DFT results

WO3 (space group P21/c); r2SCAN meta-GGA; directionally averaged hole effective mass (harmonic mean): 1.830 m0
Ba<sub>3</sub>Ti<sub>2</sub>PbO<sub>9</sub> (barium titanium lead oxide) (space group Amm2, No. 38), under 8 GPa; mBJ (remark: doubtful); directionally averaged hole effective mass (harmonic mean): 1.721 m0
Sr2ZrTiO6 (space group Amm2); DFT (PBEsol) (remark: doubtful); directionally averaged hole effective mass (harmonic mean): 1.384 m0
Ti<sub>3</sub>Sn<sub>3</sub>N<sub>8</sub> (titanium tin nitride) (space group P-6, No. 174); DFT (PBE) (remark: doubtful); directionally averaged hole effective mass (harmonic mean): 1.272 m0
rhombohedral BaTiO3 (space group R3m), -1.6% uniaxial strain along [0001]; GLLB-SC (remark: doubtful); directionally averaged hole effective mass (harmonic mean): 1.492 m0
c-zirconium(IV) oxide; DFT (PBE); directionally averaged hole effective mass (harmonic mean): 0.716 m0
ordered W<sub>0.5</sub>Mo<sub>0.5</sub>Se<sub>2</sub> (space group P-6m2, No. 187), +0.8% (0001) biaxial strain; vdW-DF; directionally averaged hole effective mass (harmonic mean): 0.816 m0
AuSe2NbO7 (space group Cmcm); PBE+D3(BJ); directionally averaged hole effective mass (harmonic mean): 2.187 m0
MnNbO<sub>4</sub> (manganese niobium oxide) (space group Cmmm, No. 65); DFT (PBE) (remark: not the ground state; doubtful: the gap is so narrow that the bands may be inverted); directionally averaged hole effective mass (harmonic mean): 0.565 m0
PbZnS<sub>2</sub> (lead zinc sulfide) (space group R3m, No. 160); GLLB-SC; directionally averaged hole effective mass (harmonic mean): 0.714 m0
Cl2 K5 P1 S4 (space group Amm2, No. 38), with the lattice vectors of Ag<sub>5</sub>PS<sub>4</sub>Cl<sub>2</sub>; revPBE; directionally averaged hole effective mass (harmonic mean): 1.157 m0
Br2 Cl1 Cs1 Pb1 (space group P4/mmm, No. 123); DFT-LDA; directionally averaged hole effective mass (harmonic mean): 0.116 m0
zinc metasilicate (space group Imm2, No. 44); DFT (PBEsol); directionally averaged hole effective mass (harmonic mean): 0.968 m0
InSc3O6 (space group Pm), at 8 GPa; GLLB-SC (remark: doubtful); directionally averaged hole effective mass (harmonic mean): 1.705 m0
Cl1 Ge1 P1 Sn1, 2D form, ε<sub>biax</sub> = +0.75% in plane; LAK (remark: doubtful); directionally averaged hole effective mass (harmonic mean): 0.391 m0
Th<sub>2</sub>CeO<sub>6</sub> (thorium cerium oxide) (space group Immm, No. 71), +0.8% [001] uniaxial strain; DFT (PBEsol) (remark: doubtful); directionally averaged hole effective mass (harmonic mean): 1.231 m0